Computed values

DFT (r2SCAN) run on B2 MgTl [#221] finished: theoretical electronic band gap = 0.00 eV; vs expt.: band gap 0 eV (a metal, no gap)
DFT (r2SCAN) run on AgNiPd₂Sc₄ [#166] finished: mean Bader atomic volume of scandium = 11.2 Å³, mean Bader atomic volume of nickel = 21.7 Å³, mean Bader atomic volume of palladium = 26.0 Å³, mean Bader atomic volume of silver = 24.3 Å³
DFT (r2SCAN) run on HfMg₂Pd₈ [#12] finished: theoretical band gap including spin-orbit coupling = 0.00 eV
DFT (r2SCAN) run on BaPtSi₂ [#166] finished: mean Bader atomic volume of barium = 27.2 Å³, mean Bader atomic volume of platinum = 26.4 Å³, mean Bader atomic volume of silicon = 18.0 Å³
DFT (r2SCAN) run on ordered Ni₃Sn₀.₅Ge₀.₅ [#123] finished: R at λ = 450 nm = 54 %, R at λ = 550 nm = 67 %, R at λ = 633 nm = 71 %, R at λ = 650 nm = 72 %
DFT (r2SCAN) run on Fe₆PdPt₃ [#11] finished: Pd spin moment magnitude (with SOC) = 0.35 μB, Pt spin moment magnitude (with SOC) = 0.44 μB, total spin moment (SOC included) = 20.07 μB per formula unit
r²SCAN+U run on MgMoO₁₂P₃Ti [#161] finished: V/N = 12.5 Å³ per atom
DFT (r2SCAN) run on CeLaSi [#139] finished: unscreened plasma frequency = 2.24 eV, Fermi-surface rms average of vF = 2.19 ×10⁵ m/s, ρλ = 24.6 ×10⁻¹⁶ Ω m², smallest intraband plasma frequency = 1.77 eV, largest principal plasma frequency = 2.44 eV, ρ × λ (best axis) = 21.8 ×10⁻¹⁶ Ω m²